r2SCAN predicts that tetragonal HgPd3Hf2 [No. 99] has a ħω_p (minimum over directions) of 2.71 eV, a maximum plasma frequency over all directions of 3.95 eV, a ħω_p,a of 3.95 eV, a b-axis plasma frequency of 3.95 eV, a ħω_p,c of 2.71 eV and a square root of the Fermi-surface average of v_F² of 4.88 10⁵ m/s.
r2SCAN gives the (011) face of monoclinic MgAg2GeS4 [No. 7] a surface energy σ of 0.35 J/m2.
r2SCAN predicts that tetragonal ordered FeGa0.25Al0.75 [No. 123] has a calculated density of 6.07 g/cm³, a formation energy ΔE_cp relative to the most competing phases of -5 meV atom⁻¹, a cohesive energy of 4.26 eV atom⁻¹ and a total DOS at the Fermi energy of 0.22 per eV per atom.
Boltzmann equation in the hybrid HSE06, with S's mass set to 89 predicts that rhombohedral Y2NS [No. 166] (temperature: 300, mass of: S, mass: 89.0) (remark: without scattering by electrons; metallic, and in good metals electrons carry most of the heat; the lattice part leaves out scattering by electrons, so may be too high) has a HSE06 phonon thermal conductivity in the b direction at 300 K from Boltzmann transport theory with one element's mass artificially altered of 15.68 W m-1 K-1 and a HSE06 phonon thermal conductivity in the c direction at 300 K from the Boltzmann transport equation with the mass of one atomic species changed of 22.29 W m-1 K-1.